[PBEsol] Au, Mo-vacancy complex (Vac(Au)–Mo(Au)), most stable configuration on the diffusion path: local moment of the impurity atom = 1.6 μ_B, change in total magnetic moment due to the defect = 2.6 μ_B
[PBEsol] hcp Co in P63/mmc, Re-vacancy complex (Vac(Co)–Re(Co)), most stable configuration on the diffusion path: local moment of the impurity atom = -0.5 μ_B, change in total magnetic moment due to the defect = -7.2 μ_B